Computed values

Task: estimate the RPBE result for an O vacancy near the interfaces of HfO2 over SiO2 on Si(001) (0.3 Å into the Si from interface 1, the upper (001) face of Si against SiO2, total charge 0, reaction: Si-Si + NH3 → Si-NH2 + H-Si) (remark: one path at one site in one model; not checked against measurements).
Answer: Ea,fwd 3.82 eV, reverse barrier 1.20 eV and reaction energy, ΔE 2.62 eV

Task: estimate the r²SCAN with semicore states result for a Ga atom (bonded to 4 O at 1.83 to 1.88 Å) (the lower in coupling of 2 such) in non-crystalline InGaZnO4 formed by cooling at 3 kelvin per picosecond (melt-quench model no. 7, without defects) (remark: such values missed their lab check; a learned potential made the glass).
Answer: ⁷¹Ga QCC (C_Q) -6.4 MHz

Task: estimate the HSE06 (partly with r²SCAN force constants) + T-matrix and Boltzmann transport result for interstitial Fe in MgO (q = +1, S = 3/2, without phonon–carrier scattering, n_def = 1×10²⁰ cm⁻³) (remark: the same calculation in r2SCAN missed its lab check on dopants that give free carriers; the defect's scattering is probably a little low; leaves out scattering by the defect's spin or reorientation; rough, as an atom is too loosely held to be harmonic).
Answer: mean phonon-defect scattering rate τ⁻¹ at a frequency of 2 THz 44 ns⁻¹, mean phonon-defect scattering rate τ⁻¹ at a frequency of 3 THz 180 ns⁻¹, mean phonon-defect scattering rate τ⁻¹ at a frequency of 4 THz 230 ns⁻¹, mean phonon-defect scattering rate τ⁻¹ at a frequency of 6 THz 250 ns⁻¹, mean phonon-defect scattering rate τ⁻¹ at a frequency of 8 THz 230 ns⁻¹ and mean phonon-defect scattering rate τ⁻¹ at a frequency of 12 THz 290 ns⁻¹

Q: What does PBEsol ΔSCF on r²SCAN+rVV10 geometries give for a surface N atom (bonded to H and Si, and to Hf of the adsorbate; accepting an H bond from N; 0.1 Å above the adsorbate-free surface's top heavy atom) beside the adsorbed product of the step N-Hf(NMe2)3* + NH3 → N-Hf(NH2)(NMe2)2* + HNMe2 (earlier: Hf(NMe2)4 binds at N-H and loses NMe2 as HNMe2) on β-Si3N4(0001) with 6.0 NH2 and 6.0 NH per nm² (coverage 0.67 per nm²) (remark: its lab check passed, but had no case like this; the product may have lower forms)?
A: The BE(N 1s) relative to E_vac of the surface prior to adsorption (single-line experimental calibration) is 400.39 eV and the XPS chemical shift of N 1s from the substrate component is -0.16 eV.

Q: What does HSE06-D3(BJ)//r²SCAN+rVV10 give for the reaction O-H* + Hf(OtBu)4 → O-Hf(OtBu)3* + tBuOH (Hf(OtBu)4 = tetrakis(tert-butoxo)hafnium) at a full inhibitor layer of trimethoxy(propyl)silane (bound by Si(nPr)(OMe)3 + H* → SiC5H13O2* + CH4O; 2.5 per nm²) on a-HfO2 with an OH site density of 6.7 sites/nm² (A = 1.19 nm² per cell) (remark: not checked against measurements; from a constrained structure, not a true saddle; one patch of a glass that a learned potential made)?
A: The apparent activation energy relative to the separated reactants is 3.71 eV and the shift of the transition-state energy by the inhibitor, inhibited less uninhibited surface, each at its best site is 5.84 eV.

Q: What does ωB97M-V/SMD//B3LYP-D4 with 12 explicit outer waters give for the [SbF(OH)5]⁻ anion in water (octahedral structure, 2S + 1 = 1)?
A: The sum of IAO charges on the outer-shell water molecules is -0.25 e.

Task: estimate the HSE06 on r²SCAN geometries result for an O atom (bonded to 2 Ga and 1 Zn; 3.31 Å from the defect) at an O vacancy (charge 0; the missing O was bonded to 2 In and 1 Ga; nearest metals In at 1.6 Å, Ga at 1.9 Å, In at 2.0 Å, Ga at 3.2 Å and Ga at 3.2 Å) in a-InGaZnO (In:Ga:Zn = 1:3:2) (remark: such values missed their lab check; a learned potential made the glass).
Answer: ¹⁷O QCC (C_Q) -4.38 MHz

Q: What does r²SCAN give for H_i defect in amorphous In-Ga-Zn oxide, cation ratio In:Ga:Zn = 1:1:2 (charge -1, H coordinated by 2 In (1.78 Å, 1.94 Å), nearest-neighbour O of H at 2.41 Å) (remark: a learned potential made the glass; this method's wavenumbers just missed their lab check)?
A: The highest H vibrational frequency in the harmonic approximation is 1812 cm⁻¹ and the H Bader charge is -0.44 e.

Q: What does r²SCAN on r²SCAN+rVV10 geometries give for a surface Mo atom (bonded to 10 Mo, and to N and Hf of the adsorbate; 0.1 Å above the adsorbate-free surface's top heavy atom) beside intact adsorbed Hf(NMe2)4 on adsorbate-free Mo(110) (θ = 0.89 nm⁻²)?
A: The ground-state Bader charge of Mo is 0.07 e and the net Bader charge of the core-ionized molybdenum atom, core-hole charge included is -0.38 e.

Task: estimate the r²SCAN+rVV10 result for Na adatom on free-standing DV-graphene (at the site where it adsorbs) (remark: this method missed its lab check).
Answer: atom-to-midplane distance of the sheet 1.90 Å

Task: estimate the r²SCAN+rVV10//rev-vdW-DF2 result for RhCl(PF3)2 adsorbed on RhSi(011) (MnP type, b < a < c setting) with Si termination (remark: the same calculation in rev-vdW-DF2 missed its lab check).
Answer: surface binding energy of the adsorbate, Eb (negative if bound) -4.12 eV and formation energy relative to Rh(s), HCl(g), HF(g), PH3(g) and H2(g) -7.27 eV

Q: What does DD-PBE0 give for oxygen vacancy in amorphous indium–gallium–zinc oxide (In:Ga:Zn atomic ratio 1:4:1) (174-atom supercell, sample 7, EF at the CBM, referenced to ½O2) (remark: a learned potential made the glass; not checked against measurements)?
A: The ΔEf of the most stable configuration among the sites, q = +2 is 3.97 eV and the ΔEf of the most stable configuration among the sites, q = 0 is 2.95 eV.

Q: What does scalar-relativistic PBE0 give for an isolated pair of neutral B and Hf atoms (lowest electronic state found, relative to the separate atoms) (remark: not checked against measurements)?
A: The potential energy of interaction with the atoms 0.15 Å apart is 10613.0 eV, the potential energy of interaction with the atoms 0.2 Å apart is 5843.7 eV, the potential energy of interaction with the atoms 0.25 Å apart is 3540.0 eV, the potential energy of interaction with the atoms 0.3 Å apart is 2302.9 eV, the potential energy of interaction with the atoms 0.35 Å apart is 1561.8 eV and the potential energy of interaction with the atoms 0.4 Å apart is 1085.6 eV.

Q: What does r²SCAN+rVV10 give for the reaction [C2F3O2]* + HfCl4 → Cl* + [C2F3O2]HfCl3* at a full inhibitor layer of CF3COOH (bound by CF3COOH → C2O2F3* + ½ H2; 6.3 per nm²), less one molecule per cell, on clean ruthenium (0001) surface (A = 1.57 nm² per cell) (remark: not checked against measurements)?
A: The reaction energy with the products still adsorbed, referenced to the separated reactants is -1.08 eV.

Task: estimate the r²SCAN result for an O atom (bonded to 3 In and 1 Ga at 1.89 to 2.46 Å) in a-InGaZnO (In:Ga:Zn = 2:2:1) (melt-quench model no. 4, without defects) (remark: such values missed their lab check; a learned potential made the glass).
Answer: ¹⁷O QCC (C_Q) 3.20 MHz and asymmetry parameter of the nuclear quadrupole interaction 0.51

Task: estimate the r²SCAN+rVV10 result for the reaction Si-H* + SiH3Me → Si-SiH2Me* + H2 (SiH3Me = methylsilane) on H-terminated Si0.5Ge0.5(100)-(2×1) (one H per dimer atom) (A = 1.22 nm² per cell) (remark: one random arrangement of the alloy; other bonds change too).
Answer: H-H separation at the saddle point (bond formed in the reaction) 0.82 Å, Si-Si separation at the saddle point (bond formed in the reaction) 3.71 Å, Si-H interatomic distance at the TS geometry (shorter of two bonds broken in the reaction) 2.02 Å, longer of the two scissile Si–H bond lengths in the TS geometry 2.27 Å and lower bound on ν_imag of the transition state 373 cm⁻¹